## BaRh3B2 (space group No. 191), biaxially strained by -2% in the (0001) plane
SevenNet-0 (machine-learned potential) results
elastic strain energy: 6.984 meV/atom
average in-plane normal stress (+ tensile, − compressive): -3.738 GPa

## ordered Mg0.25Cd0.25Zn0.5Te0.5S0.5 (space group No. 8)
r2SCAN results
conduction-band effective mass: 0.16 m0